DFT results

## gas-phase reaction [InMe2(vinyl)]2 → 2 InMe2(vinyl)
ωB97M-V//PBE0-D3(BJ) results
remark: not checked against measurements
ΔH_298K of dissociation: 86.3 kJ mol⁻¹
Gibbs energy change on reaction at 298 K and 1 bar: 26 kJ mol⁻¹
Gibbs energy change on reaction at 500 K and 1 bar: -14 kJ mol⁻¹
Gibbs energy change on reaction at 700 K and 1 bar: -53 kJ mol⁻¹

## gas-phase reaction [Ge(OH)2]2 → 2 Ge(OH)2
ωB97M(2)//PBE0-D3(BJ) results
remark: not checked against measurements
ΔH_298K of dissociation: 89.1 kJ mol⁻¹

## the gas-phase reaction [Ti(NCO)4]2 → 2 Ti(NCO)4
ωB97M-V//PBE0-D3(BJ) results
remark: not checked against measurements
ΔH_298K of dissociation: 48.5 kJ mol⁻¹
Gibbs energy change on reaction at 298 K and 1 bar: -5 kJ mol⁻¹
Gibbs energy change on reaction at 500 K and 1 bar: -42 kJ mol⁻¹
Gibbs energy change on reaction at 700 K and 1 bar: -79 kJ mol⁻¹

## gas-phase reaction [AlMe2(vinyl)]2 → 2 AlMe2(vinyl)
PBE0-D3(BJ) results
remark: not checked against measurements
ΔH_298K of dissociation: 125.2 kJ mol⁻¹
ΔS_rxn at 298 K and 1 bar: 222 J/(mol K)

## gas-phase reaction [Mg(NiPr2)2]2 → 2 Mg(NiPr2)2
r2SCAN-D4//PBE0-D3(BJ) results
remark: not checked against measurements
ΔH_298K of dissociation: 169.1 kJ mol⁻¹

## gas-phase reaction [GaMe2(SH)]2 → 2 GaMe2(SH)
PBE0-D3(BJ) results
remark: not checked against measurements
ΔH_298K of dissociation: 126.4 kJ mol⁻¹
ΔS_rxn at 298 K and 1 bar: 213 J/(mol K)

## the gas-phase reaction [Mg(vinyl)2]2 → 2 Mg(vinyl)2
ωB97M-V//PBE0-D3(BJ) results
remark: not checked against measurements
ΔH_298K of dissociation: 138.9 kJ mol⁻¹
Gibbs energy change on reaction at 298 K and 1 bar: 80 kJ mol⁻¹
Gibbs energy change on reaction at 500 K and 1 bar: 39 kJ mol⁻¹
Gibbs energy change on reaction at 700 K and 1 bar: -1 kJ mol⁻¹

## gas-phase reaction [BCl2I]2 → 2 BCl2I
PBE0-D3(BJ) results
remark: not checked against measurements; the dimer is a loose pair
ΔH_298K of dissociation: 12.1 kJ mol⁻¹
ΔS_rxn at 298 K and 1 bar: 153 J/(mol K)

## the gas-phase reaction [AlHMe2]2 → 2 AlHMe2
ωB97M(2)//PBE0-D3(BJ) results
remark: not checked against measurements
ΔH_298K of dissociation: 141.6 kJ mol⁻¹

## the gas-phase reaction [Ga(vinyl)3]2 → 2 Ga(vinyl)3
CCSD(T)//PBE0-D3(BJ) results
remark: not checked against measurements; the dimer is a loose pair
ΔH_298K of dissociation: 61.5 kJ mol⁻¹

## gas-phase reaction [BH2(NEt2)]2 → 2 BH2(NEt2)
PBE0-D3(BJ) results
remark: not checked against measurements
ΔH_298K of dissociation: 92.4 kJ mol⁻¹
ΔS_rxn at 298 K and 1 bar: 229 J/(mol K)

## gas-phase reaction [GaMe2(NMe2)]2 → 2 GaMe2(NMe2)
ωB97M(2)//PBE0-D3(BJ) results
remark: not checked against measurements
ΔH_298K of dissociation: 191.3 kJ mol⁻¹